Computed values

Q: What does HISS give for the point defect Hᵢ in zircon (ZrSiO₄) (total magnetic moment 1 μB for q = 0 and 0 μB for q = -1, metastable configuration at q = 0) (remark: one charge is never the lowest (negative U); one vibration describes it poorly; such values missed their lab check)?
A: The Huang Rhys factor (charge 0, from the geometry of charge -1) is 48, the effective phonon energy (charge 0, along the 0/-1 configuration coordinate) is 43 meV, the Huang Rhys factor (charge -1, from the geometry of charge 0) is 48, the effective phonon energy (charge -1, along the 0/-1 configuration coordinate) is 55 meV and the emission width at 0 K (hole capture at charge -1) is 0.71 eV.

Q: What does r2SCAN meta-GGA give for a S_O-Hᵢ pair in alpha-quartz silicon(IV) oxide (P3₂21) (total magnetic moment 1 μB for q = 0 and 0 μB for q = -1, metastable configuration at q = -1) (remark: one charge is never the lowest (negative U); one vibration describes it poorly; such values missed their lab check)?
A: The Huang Rhys factor (charge 0, from the geometry of charge -1) is 57, the effective phonon energy (charge 0, along the 0/-1 configuration coordinate) is 34 meV, the Huang Rhys factor (charge -1, from the geometry of charge 0) is 36, the effective phonon energy (charge -1, along the 0/-1 configuration coordinate) is 71 meV and the emission width at 0 K (hole capture at charge -1) is 0.64 eV.